Crystal & Space group & Case & Method & Remark & Result \\
\hline
trigonal Al3PSb2 & P3m1, trigonal & uniaxial strain ε = -1.6% along [0001] & PBEsol & without LO-TO splitting & highest-frequency Γ mode without LO–TO splitting 434 cm-1 \\
monoclinic Mn3MgSTe3 & C2, monoclinic & - & HSE06 & - & calculated bandgap 2.06 eV \\
tetragonal MgBa2Te2I2 & I4/mmm, tetragonal & - & LAK & - & directionally averaged hole effective mass (harmonic mean) 0.593 mₑ \\
rhombohedral Zn3Mg2SSe4 & R3m, rhombohedral & - & r2SCAN & - & frequency of the lowest Γ-point optical mode (negative values denote imaginary frequencies) 37.42 cm-1 \\